compound  symmetry  functional  result
LaMnCuGe2  I-4m2, #119  DFT (r2SCAN)  magnetic moment on the lanthanum atom 0.06 μ_B; magnetic moment on the manganese atom 3.72 μ_B; magnetic moment on the copper atom 0.04 μ_B; magnetic moment on the germanium atom -0.05 μ_B
ZrCo4Pt  F-43m, #216  DFT (r2SCAN)  mean net atomic charge of Zr from Bader analysis 1.67 e; mean net atomic charge of Co from Bader analysis -0.14 e; mean net atomic charge of Pt from Bader analysis -1.10 e
SbOCl (antimony(III) oxychloride)  P2_1/c, #14  hybrid DFT (HSE06)  theoretical VBM–CBM gap 4.22 eV
C2H12F6N6Zr  P-1, #2  r2SCAN+rVV10  hole effective mass mh* at 20° from the (100) normal 4.2 mₑ; hole mass 10° off [011] 22 mₑ; hole mass 20° off [01−1] 39 mₑ
WMnRu2  Fm-3m, #225  DFT (r2SCAN)  abs(m_spin) on Mn (SOC) 3.87 μ_B; abs(m_spin) on Ru (SOC) 0.41 μ_B; total spin mag. moment incl. SO coupling 4.76 μB per formula unit
SrNiP  P6_3/mmc, #194  DFT (r2SCAN)  interband imaginary permittivity ε″ at 0.5 eV 0.85; interband imaginary permittivity ε″ at 0.75 eV 29; interband imaginary permittivity ε″ at 1 eV 19; interband imaginary permittivity ε″ at 1.25 eV 11; interband imaginary permittivity ε″ at 1.5 eV 7.0; interband imaginary permittivity ε″ at 2 eV 6.5
Na2HgIn2Br6  C2/m, #12  r2SCAN+rVV10  electron effective mass m* 0.60 mₑ
Cs3KOs2O8  P-3m1, #164  DFT (r2SCAN)  electron eff. mass (ab plane) 7.2 mₑ; me* along c 4.4 mₑ